{"compound": "CrFe2", "space_group": "P-3m1", "system": "(10-10) surface plane, 13.7 Å thick film", "method": "RPBE", "remark": "doubtful: it includes the strain energy of another functional's geometry", "specific surface energy [J m-2]": 2.58}
{"compound": "KNaTe", "space_group": "Pnma", "system": "(001) surface, 18.5 Å film", "method": "DFT (r2SCAN)", "specific surface energy [J m-2]": 0.32}
{"compound": "Mg2ZnPd", "space_group": "Fm-3m", "system": "(110) surface plane, 9.1 Å thick film", "method": "DFT-PBE", "specific surface energy [J m-2]": 0.89}
{"compound": "Ir2NiSi6", "space_group": "I4/mmm", "system": "(100) surface plane, 3.9 Å thick film", "method": "DFT-PBEsol", "specific surface energy [J m-2]": 1.58}
{"compound": "SrCdSnH2", "space_group": "P3m1", "system": "(11-20) surface plane, 14.2 Å thick film", "method": "DFT-PBEsol", "specific surface energy [J m-2]": 0.60}
{"compound": "NbO2", "space_group": "I41/a", "system": "(110) surface, 3.4 Å film", "method": "PW91", "remark": "doubtful: it includes the strain energy of another functional's geometry", "specific surface energy [J m-2]": 1.24}
{"compound": "KNi2Se2", "space_group": "I4/mmm", "system": "(101) surface plane, 7.4 Å thick film", "method": "DFT (r2SCAN)", "specific surface energy [J m-2]": 0.40}
{"compound": "NaCl-type CdS", "system": "(001) surface plane, 10.8 Å thick film", "method": "DFT-PBEsol", "specific surface energy [J m-2]": 0.38}
{"compound": "ZnBi", "space_group": "Pbca", "system": "(001) surface, 4.1 Å film", "method": "DFT-PBE", "specific surface energy [J m-2]": 0.28}
{"compound": "rutile SnO2", "space_group": "P42/mnm", "system": "(100) surface, 12.0 Å film", "method": "PET-OMat-S+D3(BJ) (machine-learned potential)", "specific surface energy [J m-2]": 1.44}
{"compound": "orthorhombic MnP", "space_group": "Pnma", "system": "(001) surface, 8.8 Å film", "method": "DFT-PBE", "specific surface energy [J m-2]": 1.94}
{"compound": "FeB-type TiSi", "system": "(100) surface plane, 9.7 Å thick film", "method": "PET-OMat-S (machine-learned potential)", "specific surface energy [J m-2]": 2.27}